When an S vacancy (charge +1; spin moment 1 μB; 1.5 Å into the monolayer MoS2 from the interface; nearest its centre are S at 1.0 Å, Mo at 2.3 Å and S at 2.3 Å) in a stack of amorphous SiO₂ film on a monolayer of MoS₂ is calculated with PBEsol on HSE06+D3(BJ) geometries (remark: atoms' shifts narrowly missed their lab check; one small model of the interface; includes a wider rearrangement of the stack; atoms move off their sites), the initial-state Mo 3d core-level shift (CLS) in binding energy due to the defect for a single atom at 4.4 Å from its centre (higher in value of 2 inequivalent sites there) is 0.28 eV, the defect-induced initial-state ΔE_B(S 2p) for one atom at a distance of 4.5 Å from the defect center is 0.38 eV and the defect-induced initial-state ΔE_B(S 2p) for one atom at a distance of 4.6 Å from the defect center is 0.19 eV.